Formula; System; Method; Remark; Defect level (+4/+3) above E_V of a-InGaZnO4 [eV]
C_O near the a-SiO2/a-InGaZnO4 interface; 5.4 Å into the a-InGaZnO4 from interface 1; TASK; "one site in one model; a metastable level in HSE06; the glass itself may hold the carrier; includes a wider rearrangement of the stack; an unsure charge correction; its depth differs with its charge; the same calculation in HSE06 missed its lab check"; 2.44